Computed values

Calculations on La3Si2 (space group P4/mbm, #127) with DFT-r2SCAN yield a magnetisation of 0.060 T and a spin polarisation at Fermi level of 33 %.